Computed values

When the (001) facet of Ta-Pt compound TaPt₂ [#71] (12.7 Å thick) is calculated with HSE (remark: doubtful: it includes the strain energy of another functional's geometry), the surface energy σ is 2.5 J m⁻².
When the (110) facet of Hf-Nb-Mo compound HfNb₂Mo₈ [#12] (9.3 Å thick) is calculated with r2SCAN+rVV10+SOC, the electronic DOS in a window of about ±0.2 eV centered on the Fermi energy is 0.901 states/eV per atom.
When the (001) surface of Ta4NbC4 [I4/m] (4.4 Å film) is calculated with HSE, the theoretical electronic band gap is 0.0 eV.
We ran r²SCAN on Cs₄IrO₄ (cesium iridium oxide) [#12] and found that its atomic volume is 25 A^3/atom.
We ran HSE on the (100) facet of Ba₃LaO₄ (barium lanthanum oxide) [#139] (5.4 Å thick) and found that its electronic DOS in a window of about ±0.2 eV centered on the Fermi energy is 0.374 states/eV per atom.
When Zr substituting for Ti in Ti-Rh-Al compound Ti₆Rh₇Al₁₆ [#225] (1 of 6 replaced) is calculated with rSCAN (remark: doubtful: it includes the strain energy of another functional's geometry), the energy of substitution is -0.5 eV.
We ran GGA-PBEsol on InAlSb2 [Cm] and found that its electronic DOS in a window of about ±0.4 eV centered on the Fermi energy is 0.405 states/eV per atom.
We ran r2SCAN+rVV10 on a neutral missing K atom in elpasolite K₂NaCrF₆ (periodic cell with 30 atoms) and found that its cell spin magnetic moment is 8 μ_B and its largest atomic spin magnetic moment is 2.435 μ_B.
When AlInN2 [Cm] is calculated with r²SCAN, the atomic volume is 13 A^3/atom.
When L21 HfPd₂Al is calculated with GGA-PBEsol, the electronic DOS in a window of about ±0.2 eV centered on the Fermi energy is 0.588 states/eV per atom and the mean Fermi velocity ⟨vF⟩ is 4.752 10⁵ m/s.
We ran GGA-PBEsol on the Nb-W-Mo compound Nb₃W₂Mo₂ [#166] and found that its elastic modulus C33 is 362.6 GPa, its elastic modulus C44 is 123.0 GPa, its polycrystalline Poisson's ratio ν (Hill average) is 0.319, its longitudinal sound velocity vl (polycrystalline) is 5.642 km/s, its polycrystalline transverse sound velocity is 2.910 km/s and its ΘD (elastic) is 383.3 K.
When the Zr-Pt-In-Ga compound Zr₈Pt₂In₃Ga₃ [#139] is calculated with vdW-DF2 (remark: doubtful: it includes the strain energy of another functional's geometry), the energy of mixing ΔE_mix (reference states: Zr₄PtIn₃ and Zr₄PtGa₃, both in space group P4/mmm) is 23.24 meV per atom.